First-principles data

With r2SCAN + Boltzmann transport with a constant mean free path, we obtain for Lu3Ru (Pnma) (crystal structure from r2SCAN, cell edges c, a, b in order of increasing length) (remark: not checked against measurements) an orbital MR (B ⊥ I, Bλ = 100 T nm, three-axis average) of 4.4 %, an orbital MR (B ⊥ I, Bλ = 1000 T nm, three-axis average) of 100 %, a longitudinal orbital magnetoresistance Δρ/ρ at Bℓ = 100 T nm, averaged over three axes of 2.4 % and a longitudinal orbital magnetoresistance Δρ/ρ at Bℓ = 1000 T nm, averaged over three axes of 46 %.
Calculations on Li2RhGa (F-43m) (r2SCAN-relaxed structure) with HSE06 + Boltzmann transport with a constant mean free path (remark: not checked against measurements) yield an orbital MR (B ⊥ I, Bλ = 100 T nm, three-axis average) of 0.63 %, an orbital MR (B ⊥ I, Bλ = 1000 T nm, three-axis average) of 21 %, a longitudinal orbital magnetoresistance Δρ/ρ at Bℓ = 100 T nm, averaged over three axes of 0.21 % and a longitudinal orbital magnetoresistance Δρ/ρ at Bℓ = 1000 T nm, averaged over three axes of 5.4 %.
Calculations on B2 HfOs (r2SCAN-relaxed structure) with HSE06 + Boltzmann transport with a constant mean free path (remark: not checked against measurements) yield an orbital MR (B ⊥ I, Bλ = 100 T nm, three-axis average) of 1.5 %, an orbital MR (B ⊥ I, Bλ = 1000 T nm, three-axis average) of 71 %, a longitudinal orbital magnetoresistance Δρ/ρ at Bℓ = 100 T nm, averaged over three axes of 0.18 % and a longitudinal orbital magnetoresistance Δρ/ρ at Bℓ = 1000 T nm, averaged over three axes of 2.0 %.
With HSE06 + Boltzmann transport with a constant mean free path, we obtain for LuAu4 (I4/m) (r2SCAN-relaxed structure) (remark: not checked against measurements) an orbital MR (B ⊥ I, Bλ = 100 T nm, three-axis average) of 1.1 %, an orbital MR (B ⊥ I, Bλ = 1000 T nm, three-axis average) of 31 %, a longitudinal orbital magnetoresistance Δρ/ρ at Bℓ = 100 T nm, averaged over three axes of 0.75 % and a longitudinal orbital magnetoresistance Δρ/ρ at Bℓ = 1000 T nm, averaged over three axes of 20 %.
With r2SCAN + Boltzmann transport with a constant mean free path, we obtain for CaCu4P2 (P42/mnm) (r2SCAN-relaxed structure) (remark: not checked against measurements) an orbital MR (B ⊥ I, Bλ = 100 T nm, three-axis average) of 1.4 %, an orbital MR (B ⊥ I, Bλ = 1000 T nm, three-axis average) of 40 %, a longitudinal orbital magnetoresistance Δρ/ρ at Bℓ = 100 T nm, averaged over three axes of 0.95 % and a longitudinal orbital magnetoresistance Δρ/ρ at Bℓ = 1000 T nm, averaged over three axes of 21 %.
With r2SCAN + Boltzmann transport with a constant mean free path, we obtain for TaNi2Te3 (P21/m) (structure optimized with r2SCAN, axes chosen so that c > a > b) (remark: not checked against measurements; without dispersion, so weakly bound layers or chains may lie too far apart) an orbital MR (B ⊥ I, Bλ = 100 T nm, three-axis average) of 3.0 %, an orbital MR (B ⊥ I, Bλ = 1000 T nm, three-axis average) of 76 %, a longitudinal orbital magnetoresistance Δρ/ρ at Bℓ = 100 T nm, averaged over three axes of 2.3 % and a longitudinal orbital magnetoresistance Δρ/ρ at Bℓ = 1000 T nm, averaged over three axes of 47 %.
With LAK + Boltzmann transport with a constant mean free path, we obtain for ScNiSn (P-62m) (r2SCAN-relaxed structure) (remark: not checked against measurements) an orbital MR (B ⊥ I, Bλ = 100 T nm, three-axis average) of 1.5 %, an orbital MR (B ⊥ I, Bλ = 1000 T nm, three-axis average) of 54 %, a longitudinal orbital magnetoresistance Δρ/ρ at Bℓ = 100 T nm, averaged over three axes of 0.65 % and a longitudinal orbital magnetoresistance Δρ/ρ at Bℓ = 1000 T nm, averaged over three axes of 23 %.
With HSE06 + Boltzmann transport with a constant mean free path, we obtain for LaTiGe3 (P63/mmc) (r2SCAN-relaxed structure) (remark: not checked against measurements) an orbital MR (B ⊥ I, Bλ = 100 T nm, three-axis average) of 2.5 %, an orbital MR (B ⊥ I, Bλ = 1000 T nm, three-axis average) of 49 %, a longitudinal orbital magnetoresistance Δρ/ρ at Bℓ = 100 T nm, averaged over three axes of 1.6 % and a longitudinal orbital magnetoresistance Δρ/ρ at Bℓ = 1000 T nm, averaged over three axes of 25 %.
Calculations on TlBi2 (P6/mmm) (r2SCAN-relaxed structure) with r2SCAN + SOC + Boltzmann transport with a constant mean free path (remark: not checked against measurements; without dispersion, so weakly bound layers or chains may lie too far apart; the lattice has imaginary phonons at 295 K in one or more functionals) yield an orbital MR (B ⊥ I, Bλ = 100 T nm, three-axis average) of 1.0 %, an orbital MR (B ⊥ I, Bλ = 1000 T nm, three-axis average) of 31 %, a longitudinal orbital magnetoresistance Δρ/ρ at Bℓ = 100 T nm, averaged over three axes of 0.30 % and a longitudinal orbital magnetoresistance Δρ/ρ at Bℓ = 1000 T nm, averaged over three axes of 8.0 %.
With PBEsol + Boltzmann transport with a constant mean free path, we obtain for Sr4In2N (I41/amd) (r2SCAN-relaxed structure) (remark: not checked against measurements) an orbital MR (B ⊥ I, Bλ = 100 T nm, three-axis average) of 4.3 %, an orbital MR (B ⊥ I, Bλ = 1000 T nm, three-axis average) of 120 %, a longitudinal orbital magnetoresistance Δρ/ρ at Bℓ = 100 T nm, averaged over three axes of 1.1 % and a longitudinal orbital magnetoresistance Δρ/ρ at Bℓ = 1000 T nm, averaged over three axes of 9.1 %.
With PBEsol + Boltzmann transport with a constant mean free path, we obtain for LiPtAl2 (Fm-3m) (r2SCAN-relaxed structure) (remark: not checked against measurements) an orbital MR (B ⊥ I, Bλ = 100 T nm, three-axis average) of 0.56 %, an orbital MR (B ⊥ I, Bλ = 1000 T nm, three-axis average) of 19 %, a longitudinal orbital magnetoresistance Δρ/ρ at Bℓ = 100 T nm, averaged over three axes of 0.46 % and a longitudinal orbital magnetoresistance Δρ/ρ at Bℓ = 1000 T nm, averaged over three axes of 16 %.
Calculations on filled skutterudite LaOs4P12 (Im-3) (r2SCAN structure) with HSE06 + Boltzmann transport with a constant mean free path (remark: not checked against measurements) yield an orbital MR (B ⊥ I, Bλ = 100 T nm, three-axis average) of 0.73 %, an orbital MR (B ⊥ I, Bλ = 1000 T nm, three-axis average) of 29 %, a longitudinal orbital magnetoresistance Δρ/ρ at Bℓ = 100 T nm, averaged over three axes of 0.43 % and a longitudinal orbital magnetoresistance Δρ/ρ at Bℓ = 1000 T nm, averaged over three axes of 19 %.